Crystal & Symmetry & Case & Method & Remark & Result \\
\hline
hydroxylated monoclinic ZrO2(-111), with 4.5 bridging OH per nm² & - & N atom (in C9H17N2O3Zr; bonded to 2 C and Zr, and to Zr of the surface; one of 2 alike) of the adsorbed product of the step O-Zr(C5H5)(NMe2)2* + O3 → O-Zr(NMe2)2(C5H5O3)* (earlier: ZrCp(NMe2)3 binds at O-H and loses NMe2 as HNMe2), coverage 0.75 per nm² & HSE06 ΔSCF on r²SCAN+rVV10 geometries & not checked against measurements; the product may have lower forms & XPS chemical shift of N 1s relative to nitrogen bonded to 2 C and Zr in gaseous cyclopentadienyl tris(dimethylamino)zirconium -0.26 eV \\
substitutional Au on the S site in freestanding 2H-MoS$_2$ monolayer & - & - & HSE06 hybrid DFT & such sites, shapes and spins missed their lab check & overall spin moment when the charge is +1 0.0 μ_B; distance from Au to the nearest Mo atom, charge state q = +1 2.74 Å; q$_{Bader}$(Au), charge state +1 -0.13 e; overall spin moment when the charge is 0 1 μ_B; distance from Au to the nearest Mo atom, charge state q = 0 2.73 Å; q$_{Bader}$(Au), charge state 0 -0.17 e \\
amorphous multicomponent oxide with In, Ga and Zn cations in a mole ratio of 1:1:2 & - & Ga atom (neighbours O at 1.78, 1.83, 1.86 and 1.90 Å; nearest metal Ga at 2.78 Å; 2.56 Å from the defect) at interstitial H (charge 0; as H on metal; nearest metals Zn at 1.7 Å, Zn at 2.0 Å, Ga at 2.6 Å, Ga at 3.3 Å and In at 3.3 Å) & LAK on r²SCAN geometries & a learned potential made the glass; the structure isn't a minimum in HSE06; this form is never the stable one in HSE06 & s-projected atomic spin population (PAW sphere) -0.003 electrons; p-orbital spin population in the atom's PAW sphere -0.004 electrons; net spin of d character in the atom's projector augmented-wave sphere 0.000 electrons \\
insertion reaction AlH(CH$_3$)$_2$ + SiF$_2$ → AlH(SiF$_2$CH$_3$)(CH$_3$) in the gas phase & - & - & PW6B95-D3(BJ)//ωB97X-D3(BJ) & - & ΔH$_{rxn}$ at 298 K -129.9 kJ/mol \\
dissociation of CNH* into NH* and C* on Mo/N-terminated β-Mo$_2$N(001) & - & - & harmonic transition-state theory on RPBE//rev-vdW-DF2 & the saddle has no imaginary mode on a rigid slab & log10(k$_{rev}$/s⁻¹) at 300 °C, per site at unit coverages -8.4 \\
2H polytype of MoS$_2$ (P63/mmc) with vanadium replacing 12.5% of the molybdenum (2.3×10²¹ dopant atoms per cm³) & - & ordered uncharged dopants in a bulk layered crystal, r2SCAN+rVV10-optimized lattice of the undoped material, spin-orbit effects ignored & TASK on r²SCAN+rVV10 geometries & the same calculation in HSE06 missed its lab check; the band edge that is followed isn't the host's outermost in this method & calculated E$_g$(doped) − E$_g$(undoped), taken between host-like band edges -0.172 eV \\
the aqueous cleavage of the Si-C bond of Si(OSiH3)3-CH3 (a cluster model of a low-k organosilicate) by F⁻ & - & 3 further explicit waters, etchant at 1 mol/L, associative path & PBE0-D3(BJ)/SMD//B3LYP-D4 & this method missed its lab check & Gibbs free energy of the reactant complex relative to the separated reactants at 25 °C 44.2 kJ/mol; Gibbs free energy of the first transition state (Si-F bond formation) relative to the separated reactants at 25 °C 67.6 kJ/mol; G$_{rel}$ of the intermediate (adduct, 25 °C, separated reactants as reference) 56.7 kJ/mol; Gibbs energy of the second transition state relative to the separated reactants (Si-O forms, Si-C breaks and H transfer, 25 °C) 195.0 kJ/mol; Gibbs free energy of the product complex relative to the separated reactants at 25 °C -43.7 kJ/mol \\
Hf$_{0.5}$Zr$_{0.5}$O$_2$:(Nb,N) in the polar Pca2₁ phase, 6.25% cation-site Nb and 3.12% anion-site N & - & zero stress, one Hf$_{15}$Zr$_{15}$Nb$_2$O$_{62}$N$_2$ special quasirandom structure (SQS) & r²SCAN+rVV10 & - & ρ 8.155 g/cm3; effective polar optical phonon frequency 308 cm^-1 \\
[Ba(H$_2$O)$_9$]²⁺ + HPO$_4$²⁻ = [Ba(HPO$_4$)(H$_2$O)$_8$] + H$_2$O (aqueous) & - & ligand, in any protonation state: phosphate & ωB97M-V/C-PCM//B3LYP-D4 with no outer waters & the same calculation in ωB97M-V/SMD missed its lab check & log10 K$_{assoc}$ at T = 25 °C 12.7 \\
adsorbed Br$_2$ on bare Ir(111) & - & coverage 0.98 per nm², reacted: split into 2 × Br (on Ir), 1 Br-Br bond opened & vdW-DF2 & - & shortest Br-Ir bond length between adsorbate and surface 2.73 Å \\
initially unpassivated molybdenum (110) surface with bromine adsorbed to an areal density of 14.3 atoms/nm² & - & removal of one surface atom as MoBr4(g), periodic surface cell, 0.84 nm² in area & RPBE//r²SCAN+rVV10 & not checked against measurements; a rebuilt layer, which a real surface needn't reach; an upper bound & lowest-energy removal cost among the sites examined, any ligands taken off the surface -2.09 eV \\
CrB-type AlZr & - & r²SCAN geometry, a < c < b setting & r²SCAN + spin-orbit coupling + Boltzmann transport with a constant mean free path & the same calculation in r2SCAN missed its lab check; so anisotropic that a polycrystal's value can lie far from the mean & ordinary R$_H$ at 295 K (H ∥ a, low-field limit, negative if electron-like) 12.2 ×10⁻¹⁰ m³/C; ordinary R$_H$ (B ∥ b, B → 0, 295 K) 1.28 ×10⁻¹⁰ m³/C; normal Hall coefficient at 295 K in a weak magnetic field parallel to c (negative for n-type conduction) 1.34 ×10⁻¹⁰ m³/C; ordinary Hall effect (OHE) coefficient averaged over orientations at 295 K (weak field, negative for electrons) 4.94 ×10⁻¹⁰ m³/C \\
gaseous RhOCl2 & - & name: dichlorooxorhodium & ωB97M-V//ωB97X-D3(BJ) & - & contribution of rhodium 4d atomic orbitals to the molecular orbital holding the excess electron in the relaxed anion 48 %; contribution of chlorine 3p atomic orbitals to the molecular orbital holding the excess electron in the relaxed anion 27 %; contribution of oxygen 2p atomic orbitals to the molecular orbital holding the excess electron in the relaxed anion 23 %; RMS radius of the excess-electron orbital in the relaxed anion 1.7 Å \\
Si$_{0.5}$Ge$_{0.5}$(100)-(2×1) with its dimer atoms each bearing one H & - & etch step (*Ge)2GeF2 + HF(g) → (*Ge)GeF3 + *GeH (HF breaking the Ge-Ge back bond; once the site has reacted with 1 HF), periodic surface cell, 1.22 nm² in area & transition-state theory on RPBE//r²SCAN+rVV10 & r2SCAN+rVV10 missed its lab check on barriers; one random arrangement of the alloy & base-10 logarithm of the forward rate per unoccupied site in s⁻¹, from the gas at 1 Torr, 25 °C -23.5; base-10 logarithm of the forward rate per unoccupied site in s⁻¹, from the gas at 1 Torr, 250 °C -12.1; base-10 logarithm of the forward rate per unoccupied site in s⁻¹, from the gas at 1 Torr, 600 °C -5.9 \\
freestanding (001)-oriented Hf$_{0.5}$Zr$_{0.5}$O$_2$ thin film 2 cation layers thick, cut from the ferroelectric orthorhombic Pca2_1 phase & - & c-axis polarization, plane-by-plane Hf/Zr alternation, 1 extra F⁻ on the + surface and as many F in place of O on the − surface per 26 Å² cell & r²SCAN+rVV10 & not checked against measurements; it may have no barrier to the lower form; only metastable & interlayer relaxation between cation layers 1 and 2 relative to the bulk (numbered from the positive polar surface) -9.4 % \\
gaseous BCl(NH2)⁺ & - & singlet, cation of: amidochloroboron & ωB97X-D3(BJ) & - & distance between B and Cl 1.622 Å; distance between B and N 1.328 Å; bond angle ∠(Cl–B–N) 180 degrees \\
Be$_{12}$Pd & I4/mmm, No. 139 & r2SCAN lattice parameters and atomic positions & r²SCAN + spin-orbit coupling & - & average carrier speed at the Fermi level 6.71 ×10⁵ m/s \\
HexSH adsorbed on bare α-MoO3(010) & - & coverage 0.77 per nm², intact & r²SCAN+rVV10 & the gap nearly closes, so it's sensitive to the cell and method & Bader net charge on the adsorbed molecule or its fragments 0.13 e; adsorbate-induced shift of the vacuum level -0.43 eV \\
the gas-phase dissociative electron attachment e⁻ + InH(NMe3) → In(NMe3)⁻ + H & - & - & ωB97M-V//ωB97X-D3(BJ) & not checked against measurements & minimum energy thermochemically required for the reaction at 0 K 2.68 eV \\
(110) surface of tungsten carrying 0.9 F per nm² on the terrace & - & etch step *WF3 + *F → WF4(g) (the W is an adatom, and takes F from the terrace), periodic surface cell, 1.13 nm² in area & rev-vdW-DF2//r²SCAN+rVV10 & not checked against measurements & E$_a$ 0.97 eV; reverse reaction barrier with the products still adsorbed 0.68 eV \\
low-density non-crystalline InGaZnO$_4$ (mass density 4.75 g/cm³) & - & Zn atom (bonded to 3 O and 1 H; to 4 O without the defect; 1.97 Å from the defect) at an O vacancy holding two H (charge +2; as one H on metal and a hydroxyl; the missing O was bonded to 1 In and 3 Zn; nearest metals Zn at 1.9 Å, In at 1.9 Å, Zn at 2.0 Å, Zn at 3.1 Å and Zn at 3.2 Å) & LAK on r²SCAN geometries & such values missed their lab check; a learned potential made the glass & zinc-67 quadrupolar coupling C_Q -32.5 MHz \\
hydroxylated monoclinic HfO2(-111), with 2.3 terminal OH and 2.3 bridging OH per nm² & - & C atom (bonded to 3 H and O; one of 4 alike) of intact adsorbed Hf(OMe)4, coverage 0.76 per nm² & HSE06 ΔSCF on r²SCAN+rVV10 geometries & not checked against measurements; a bond of the surface opens & C 1s core-level shift vs. C bonded to 3 H and O in gaseous hafnium tetramethoxide -0.82 eV \\
Rh & Fm-3m & cleavage through a sheet of interstitial H in the (111) plane, 4.0 H per nm² or 1 per 4 primitive cells of the plane, neutral cell, cut between atomic planes 2.19 Å apart & r2SCAN meta-GGA & not checked against measurements & change in rigid work of separation per H atom relative to the pure crystal -0.74 eV; maximum traction under rigid separation 31.7 GPa; relative change in peak traction with respect to the pure crystal -8.3 % \\
clean Ru(0001) surface & - & C atom (in C2H5; bonded to 2 H and C, and to 3 Ru of the surface) of reacted GaEt3 (split into C2H5Ga (on Ru) and 2 × C2H5 (on Ru)), adsorbed at an areal density of 0.99/nm² & r²SCAN+rVV10 & other products may be lower & carbon–hydrogen bond length 1.15 Å; d(C–C) 1.54 Å; min. C-Ru bond length (to surface) 2.18 Å; longest C–Ru(surf) bond length 2.39 Å; vertical offset Δz from the highest non-H atom of the pre-adsorption surface 1.7 Å \\
O$_2$ interstitial in amorphous In-Zn oxide with a cation ratio of In:Zn = 1:5 & - & at a site beside a void where it rests at charge -1 as a superoxide ion, with O bonded to Zn at 2.11 Å, Zn at 2.12 Å, and O bonded to Zn at 2.22 Å & HISS & a learned potential made the glass; not checked against measurements, and a related check on crystals missed; one site in one model & (1−/2−) defect level below the bottom of the conduction band 0.64 eV \\
amorphous multicomponent oxide with In, Ga and Zn cations in a mole ratio of 4:2:3 & - & In atom (bonded to 6 O at 2.03 to 2.33 Å), quenched structure 4, no defects & r2SCAN meta-GGA & such values missed their lab check, which had only other elements; a learned potential made the glass & QCC C_Q for In-115 272 MHz; quadrupole asymmetry parameter η 0.62 \\
isolated neutral Ne–Re atom pair & - & lowest-energy electronic state found & scalar-relativistic r²SCAN & - & energy of the HOMO with the atoms 0.25 Å apart -4.70 eV; energy of the HOMO with the atoms 0.3 Å apart -5.36 eV; energy of the HOMO with the atoms 0.35 Å apart -5.14 eV; energy of the HOMO with the atoms 0.4 Å apart -5.11 eV; energy of the HOMO with the atoms 0.45 Å apart -5.01 eV; energy of the HOMO with the atoms 0.5 Å apart -4.84 eV \\
the reaction CH3CHCHC* → CH2CHCHC* + H* on Si-terminated TiSi(210) (axes b < c < a) & - & - & optB88-vdW//rev-vdW-DF2 & the same calculation in rev-vdW-DF2 missed its lab check & activation barrier relative to the adsorbed reactant 1.01 eV \\
gas-phase reaction Zr(iBu)(NMe2)3 → Zr(NMe2)3 + iBu & - & - & ωB97M-V//PBE0-D3(BJ) & not checked against measurements & BDE at 298 K 299.0 kJ/mol; Δ$_r$G (298 K, 1 bar) 241 kJ/mol; Δ$_r$G (500 K, 1 bar) 200 kJ/mol; Δ$_r$G (700 K, 1 bar) 158 kJ/mol \\
Al & Fm$\bar{3}$m, No. 225 & Cr substituting for Al at the (111) coherent twin boundary & PBEsol on r²SCAN geometries & not checked against measurements; the reference site may not be converged; this method finds another magnetic state & ΔE$_{seg}$ (site adjacent to the fault plane, nearest position, negative = segregation favored) 0.031 eV; segregation energy at the lowest-energy site near the fault (negative = bound) 0.027 eV \\
1.85 at.% Sn-substituted Si (Fd-3m, impurity density 9.2×10²⁰ cm⁻³) & - & periodic dopants in the neutral charge state, lattice vectors of the r2SCAN-relaxed undoped host, spin-orbit effects omitted & HSE06 on r²SCAN geometries & not checked against measurements & CB group velocity divided by that of the pristine host, corrected for supercell folding and taken at the level one electron per impurity atom would reach 1; Bloch character of the unfolded conduction band at the filling level for one electron per dopant atom 99 %; projection of the conduction band onto Sn atoms at the Fermi energy for one electron per dopant atom 2.3 %; percentage contribution of the replaced atom to the undoped conduction band, at the level it would fill to if each dopant gave one electron 1.9 % \\
the (11-20) surface of wurtzite (P63mc) AlN & - & with water at a chemical potential of -1.0 eV from a free molecule's energy at 0 K, lowest termination found & r²SCAN+rVV10 & this method missed its lab check & surface energy -0.62 J/m² \\